Computed values

Task: estimate the DFT (r2SCAN) result for K3Li2VF9 [Amm2].
Answer: maximum spin magnetic moment on a single atom 1.570 μB

Q: What does rev-vdW-DF2 give for WSbF [#187] (under 1 GPa)?
A: The density of states N(E) averaged over approximately E_F ± 0.2 eV is 1.033 states/eV per atom.